Calculated properties

SrCrMn2F8(1 0 0) surface (Cmmm), 10.5 Å thick; hybrid DFT (HSE06) (remark: not the ground state); ionization potential 5.22 eV
Ga5Al2As7 (Imm2), gallium-site germanium (site 3 of 3), 1 of 10 replaced; DFT (LDA) (remark: doubtful: it includes the strain energy of another functional's geometry); substitution energy 1.31 eV
MgRh2In (Fm-3m); DFT (PBEsol); density of states within about 0.4 eV of the Fermi level 0.359 states/eV per atom
BaFe2B2O7 (R32), oxygen-site sulfur (2-fold site), 1 of 28 replaced; DFT (r2SCAN) (remark: not the ground state); lattice constant a 5.128 Å; lattice constant c 25.73 Å; mean distance from the doped site to its 2 nearest neighbours 2.224 Å; change in volume per atom -0.402 %
Rh8Sn(1 1 0) surface (I4/mmm), 11.5 Å thick; optPBE-vdW (remark: doubtful: it includes the strain energy of another functional's geometry); surface energy 2.39 J/m²
KMgCl3 (P4/mbm), chlorine-site selenium (4-fold site), 1 of 24 replaced; hybrid DFT (HSE06); calculated widest gap near the Fermi level 2.815 eV; calculated gap between filled and empty levels 1.718 eV; net spin moment of the cell 1 μB; largest spin moment on one atom 0.628 μB
CoNiCu3 (I4mm), (110) surface, 7.0 Å film; r2SCAN+rVV10; work function 4.64 eV
ordered Nb2W0.5Mo2.5 (P4/mmm); SevenNet-0 (machine-learned potential); shear modulus (Hill average) 30.70 GPa; Young's modulus (Hill average) 88.13 GPa; elastic constant C11 283.0 GPa; elastic constant C12 206.6 GPa; elastic constant C13 196.9 GPa; elastic constant C33 276.2 GPa
MgCd2S3 (Immm), sulfur-site phosphorus (site 2 of 2), 1 of 15 replaced; r2SCAN+D3(BJ); substitution energy 2.96 eV
TiWCo4Ru2Al4 (Pmm2); PET-OMat-S (machine-learned potential); shear modulus (Hill average) 85.22 GPa; Young's modulus (Hill average) 222.9 GPa; highest zone-centre vibration of the computed cell 371.0 cm⁻¹; energy of mixing from TiWRu6Al4 and TiWCo6Al4 in the Pmmm structure -5.586 meV/atom; Poisson's ratio (Hill average) 0.308; longitudinal speed of sound in a polycrystal 6.069 km/s
MnS2 (P-3m1), freestanding sheet, 1 monolayer; rVV10; mean distance to the nearest neighbour 2.352 Å; height between the outermost atoms 2.677 Å; lattice constant a 3.350 Å
Cd2SeTe (Cm), (010) surface, 8.9 Å film; DFT (r2SCAN); ionization potential 5.79 eV
Sc2RuNi (Fm-3m); HISS; calculated band gap 0.00 eV
Au5Ag3In6Sn2 (Pmm2); r2SCAN+SOC; density of states within about 0.4 eV of the Fermi level 0.311 states/eV per atom
TiMnFeAl(1 1 0) surface (F-43m), 8.2 Å thick; GAM (remark: doubtful); work function 4.37 eV
ordered Cd0.25Hg0.5Zn0.25S (P3m1), cadmium-site bismuth, 1 of 4 replaced; DFT (PBEsol); substitution energy 2.05 eV
Zr2TiCN2 (P3m1), Ta substituting for Zr (next to 3 C and 3 N), 1 in 8; hybrid DFT (HSE06) (remark: doubtful: it includes the strain energy of another functional's geometry); substitution energy 1.06 eV
LiPoO2Br (P2_1/m); HISS; calculated band gap 4.80 eV
1T-NbS2 (P-3m1), Sb substituting for S, 1 in 18; HISS; density of states within about 0.4 eV of the Fermi level 0.353 states/eV per atom
IrNi5Zn6(0 1 0) surface (Cmmm), 18.3 Å thick; DFT (r2SCAN); calculated band gap 0.00 eV
Ca2MgPAs (Cmc2_1), neutral vacant phosphorus site, pure-element reservoirs, 30-atom supercell; MACE-MPA-0 (machine-learned potential); defect formation energy 3.16 eV
Sc4PdGa3 (Pmm2), neutral vacant scandium site (next to 3 Ga and 4 Pd), pure-element reservoirs, 32-atom supercell; r2SCAN+SOC (remark: doubtful: it includes the strain energy of another functional's geometry); defect formation energy 3.21 eV
ordered Sc4SnSe1.5S1.5 (C2/m); hybrid DFT (HSE06); calculated band gap 0.00 eV
W2Mo, (101) film, about 12 Å thick ({310} on the underlying cubic axes), with V for the outermost W; DFT (PBEsol); density of states within about 0.2 eV of the Fermi level 0.737 states/eV per atom
ordered In0.75Ga0.25As0.875Sb0.125 (Cm), indium-site germanium (site 2 of 6), 1 of 18 replaced; DFT (LDA) (remark: doubtful: it includes the strain energy of another functional's geometry); substitution energy 0.88 eV
Ti2Mo2CN(0 1 0) surface (Imm2), 6.3 Å thick; DFT (PBEsol); density of states within about 0.2 eV of the Fermi level 0.953 states/eV per atom
ScNi4As2(0 0 1) surface (P4_2/mnm), 5.6 Å thick; DFT (PBEsol); work function 4.49 eV
Ba6Au2Al (Fmmm), (100) surface, 11.4 Å film; HISS; work function 2.49 eV
Mg2ScZn (I4/mmm), Ta substituting for Sc, 1 in 10; hybrid DFT (HSE06) (remark: doubtful); substitution energy 1.74 eV
Mn4CuAl5(1 1 0) surface (P4/mmm), 7.8 Å thick; DFT (PBEsol); net moment 0.96 μB per atom
NaH4AsO5 (P21/m), N substituting for O (next to 1 As and 3 H), 10% N; HISS (remark: doubtful); calculated widest gap near the Fermi level 3.613 eV
TaNiTe2 (Pmna), neutral nickel interstitial, pure-element reservoirs, 32-atom supercell; r2SCAN+rVV10; defect formation energy 0.71 eV